| formula | system | method | result |
|---|---|---|---|
| (CH3)3CNH2 adsorbed on Mo(321) | - | rev-vdW-DF2 | ΔE_ZPE upon adsorption 0.04 eV; Bader charge on the adsorbate (net) 0.00 e; ΔΦ_ads at an area of 1.11 nm² per adsorbate -1.08 eV; highest harmonic vibrational frequency of the adsorbate 3334 cm^-1 |
| SiCl2 adsorbed on Ni/Si-terminated NiSi(010) (axes b < a < c) | - | rev-vdW-DF2 | ΔE_ZPE upon adsorption 0.05 eV; Bader charge on the adsorbate (net) -0.27 e; ΔΦ_ads at an area of 1.16 nm² per adsorbate 0.11 eV; highest harmonic vibrational frequency of the adsorbate 530 cm^-1 |
| Rh(acac)3(ads) on Rh(111) | acac: acetylacetonate | rev-vdW-DF2 | ΔE_ZPE upon adsorption -0.1 eV; Bader charge on the adsorbate (net) -0.72 e; ΔΦ_ads at an area of 1.57 nm² per adsorbate -1.50 eV; highest harmonic vibrational frequency of the adsorbate 3113 cm^-1 |
| NHNH on the (10-11) surface of ruthenium | - | rev-vdW-DF2 | ΔE_ZPE upon adsorption 0.09 eV; Bader charge on the adsorbate (net) -0.60 e; ΔΦ_ads at an area of 0.93 nm² per adsorbate -0.78 eV; highest harmonic vibrational frequency of the adsorbate 3347 cm^-1 |